{"compound": "monoclinic rubidium protactinium bromide (RbPaBr5)", "space_group": "C2/c, No. 15", "method": "r2SCAN+rVV10", "bromine 4p band centre (filled states only, valence band top at zero) [eV]": -3.32}
{"compound": "monoclinic Fe-Ni-Ir compound Fe2Ni5Ir2", "space_group": "C2/m, No. 12", "method": "DFT-r2SCAN", "plasma frequency ω_p [eV]": 4.43, "square root of the mean-square Fermi velocity [×10⁵ m/s]": 3.22, "product of resistivity and mean free path [×10⁻¹⁶ Ω m²]": 9.78, "ω_p,min [eV]": 3.16, "maximum plasma frequency [eV]": 5.54, "resistivity scaling figure of merit ρλ for the best axis [×10⁻¹⁶ Ω m²]": 5.84}